First-principles data

r²SCAN on r²SCAN+rVV10 geometries predicts that anatase TiO$_2$ (110) (bulk I41/amd, free-standing slab, 18 cation layers) (bare) (remark: not checked against measurements; these methods wrongly put other TiO2 phases below rutile) has an energy relative to the bulk rutile (P42/mnm) phase of 192.3 meV per cation and an energy of the crystal that it was cut from relative to the bulk rutile (P42/mnm) phase of -42.5 meV per cation.